Computed values

## CHC(O)O* + O* -> CC(O)O* + OH* on Rh (100)
r²SCAN+rVV10//rev-vdW-DF2 results
remark: the same calculation in rev-vdW-DF2 missed its lab check
activation energy relative to the separately adsorbed reactants: 0.92 eV